trigonal Pt₅SSe₅Te₄ (No. 156), substitutional bismuth on the selenium site (site 2 of 5), sublattice concentration 1/15; r²SCAN+D3(BJ); substitution energy E_sub: -0.02 eV
A15 V₃Pd (No. 223), substitutional calcium on the vanadium site, sublattice concentration 1/24; PET-OMat-S (machine-learned potential); substitution energy E_sub: 2.45 eV
tetragonal Mg₂AgInTe₄ (No. 121), substitutional gallium on the indium site, sublattice concentration 1/4; r²SCAN; substitution energy E_sub: 0.21 eV
tetragonal CoPt₃Ni₂Si₆ (No. 99), substitutional aluminum on the nickel site (site 1 of 2), sublattice concentration 1/8; HSE; substitution energy E_sub: 2.44 eV
Chevrel-phase Mo₆BiSe₈, substitutional titanium on the molybdenum site, sublattice concentration 1/12; GGA-PBEsol; substitution energy E_sub: -0.77 eV
InAlBi2 (I-42d), Ge substituting for In, 1 in 8; MS2 (remark: doubtful: it includes the strain energy of another functional's geometry); substitution energy E_sub: 0.75 eV
RuPt12Pd3 (P4/mmm), Co substituting for Pt (site 3 of 5), 1 in 24; GGA-PBEsol; substitution energy E_sub: 0.10 eV
tetragonal Ni₅GeSi (No. 123), substitutional bismuth on the germanium site, sublattice concentration 1/4; mBEEF (remark: doubtful: it includes the strain energy of another functional's geometry); substitution energy E_sub: 1.90 eV
trigonal Ta₂MoSi₂C₅ (No. 156), substitutional boron on the silicon site (site 1 of 2), sublattice concentration 1/8; PET-OMAD-S (machine-learned potential); substitution energy E_sub: 1.94 eV
monoclinic NiBiF₅ (No. 15), substitutional tin on the bismuth site, sublattice concentration 1/4; r²SCAN+rVV10 (remark: not the ground state; doubtful: it includes the strain energy of another functional's geometry); substitution energy E_sub: 0.64 eV
BaNi2Al9 (P6/mmm), Zn substituting for Al (2-fold site), 1 in 18; r²SCAN; substitution energy E_sub: -0.01 eV
Ba2PdO2F2 (I4/mmm), Rb substituting for Ba, 1 in 10; BLYP (remark: doubtful: it includes the strain energy of another functional's geometry); substitution energy E_sub: 3.70 eV
2H-carborundum (No. 186), substitutional vanadium on the silicon site, sublattice concentration 1/18; WC (remark: doubtful: it includes the strain energy of another functional's geometry); substitution energy E_sub: 2.38 eV
hexagonal Hf₃Zr₃In (No. 176), substitutional titanium on the zirconium site, sublattice concentration 1/12; optB88-vdW (remark: doubtful: it includes the strain energy of another functional's geometry); substitution energy E_sub: 0.26 eV
triclinic In₃Ga₅P₂As₆ (No. 1), substitutional beryllium on the gallium site (site 1 of 5), sublattice concentration 1/10; PET-OMat-S (machine-learned potential); substitution energy E_sub: 0.51 eV
Zr2WTiTe8 (P-1), Sc substituting for Zr, 1 in 6; rVV10; substitution energy E_sub: -0.45 eV